DFT-r2SCAN gives MnPd3Ge2 in #62 an energy of formation of -0.5 eV/atom.
DFT-r2SCAN gives LaYCu2Si2 in #164 an energy of formation of -0.7 eV/atom.
r2SCAN+U predicts that CuMg30ZnO32 in #47 has an energy of formation of -2.9 eV/atom.
r2SCAN+rVV10 gives CsPdHBr6 in #2 an energy of formation of -0.7 eV/atom.